Simulation summary

With r2SCAN+rVV10, we obtain for triclinic KUH2Br8 in P-1, #2 an electron mass (at 4° from b) of 35 m_e.